Calculated properties

- SrCaPbSe3 (I4mm), temperature: 600, bands: hse06, carriers: electrons, doping: 19: AMSET without the carriers' screening of phonons (r²SCAN's bands fitted to HSE06's, with spin-orbit coupling) Seebeck coefficient with 10¹⁹ electrons per cm³ at 600 K by AMSET -311 μV/K, peak power factor with electrons at 600 K by AMSET 8.9 μW/(cm K²), peak power factor with electrons at 600 K by AMSET along the best axis 13.3 μW/(cm K²), ratio of the best axis's peak power factor with electrons at 600 K by AMSET to the worst axis's at that doping 793.8, peak figure of merit with electrons at 600 K for an assumed lattice 0.43
- NaLiBeF4 (I-4), (001) surface, another cut: DFT-r2SCAN (remark: may be polar) surface energy 1.25 J/m2
- TlGeTe2(010) surface (P2_1/c, #14): r²SCAN+rVV10 surface energy 0.24 J/m2
- PaAlBa2O6 (Fm-3m, #225), temperature: 300: Boltzmann equation in r²SCAN mean lattice thermal conductivity at 300 K by the Boltzmann equation in r2SCAN 6.44 W/(m K), lattice thermal conductivity in its worst direction at 300 K by the Boltzmann equation in r2SCAN 6.44 W/(m K), ratio of the best direction's lattice thermal conductivity to the worst's at 300 K by the Boltzmann equation in r2SCAN 1.00, mean width of the phonons, as a share of their frequency, at 300 K by the Boltzmann equation in r2SCAN 1.75 %, share of the lattice thermal conductivity that is tunnelling between modes at 300 K by the Boltzmann equation in r2SCAN 6.41 %
- NbInO3 (Fd-3m, #227): DFT-r2SCAN formation energy -2.29 eV/atom
- molybdenum dinitride (P6_3/mmc, #194): DFT-r2SCAN density 7.27 g/cm³, cohesive energy 5.48 eV/atom
- Ga2PtIrNbHfLi2 (R3m, #160): DFT-r2SCAN bulk modulus 164 GPa
- AgCuAsP3 (P2_1/c, #14), temperature: 300: Boltzmann equation in r²SCAN+rVV10 mean lattice thermal conductivity at 300 K by the Boltzmann equation in r2SCAN 1.51 W/(m K), mean width of the phonons, as a share of their frequency, at 300 K by the Boltzmann equation in r2SCAN 2.25 %, share of the lattice thermal conductivity that is tunnelling between modes at 300 K by the Boltzmann equation in r2SCAN 10.67 %
- BaHo2NiO5 (Immm), temperature: 300: Boltzmann equation in r²SCAN ratio of the best direction's lattice thermal conductivity to the worst's at 300 K by the Boltzmann equation in r2SCAN 1.50, mean width of the phonons, as a share of their frequency, in r2SCAN at 300 K 4.2 %, share of the lattice thermal conductivity that is tunnelling between modes at 300 K by the Boltzmann equation in r2SCAN 12.00 %
- TaSn3Nd3PbO14 (P3_121, #152), temperature: 300: Boltzmann equation in r²SCAN mean lattice thermal conductivity in r2SCAN at 300 K 1.5 W/(m K), lattice thermal conductivity in its worst direction at 300 K by the Boltzmann equation in r2SCAN 1.49 W/(m K), ratio of the best direction's lattice thermal conductivity to the worst's at 300 K by the Boltzmann equation in r2SCAN 1.00, mean width of the phonons, as a share of their frequency, in r2SCAN at 300 K 4.1 %
- SnCaNaBrCl4 (P2_1/c, #14): r²SCAN+rVV10 bulk modulus 24 GPa
- Sc2GeAsO2 (P21/m): DFT-r2SCAN volume 15.7 Å³/atom
- Zn2BiSb3 (P21/c): DFT-r2SCAN formation energy -0.06 eV/atom
- SmNdO3(0001) surface (R-3, #148): r²SCAN+rVV10 surface energy 1.52 J/m2
- Ti2ScB6 (P6/mmm, #191): DFT-r2SCAN density 4.22 g/cm³, energy above competing phases -2 meV/atom, cohesive energy 6.66 eV/atom, states at Fermi level 0.18 per eV per atom
- PbZnRbCs (Pnma, #62): DFT-HSE06 calculated band gap 0.55 eV